At the PBEsol level, a free-standing 2D crystal of Sb4Se3Te3 (remark: doubtful) shows an electron affinity of 4.59 eV.